{"compound": "CaPb3I8", "system": "atomically thin sheet, biaxial strain ε∥ = +0.75%", "method": "HSE06@PBE", "VBM depth below vacuum [eV]": 7.0}
{"compound": "CoNiAl", "space_group": "No. 216", "method": "r²SCAN", "electronic density of states near the Fermi level (within about 0.2 eV) [states/eV per atom]": 1.396, "⟨vF⟩ [10⁵ m/s]": 2.131, "spin polarisation in the vicinity of the Fermi level [%]": -72.19, "highest spin magnetic moment among all atomic sites [μB]": 1.799}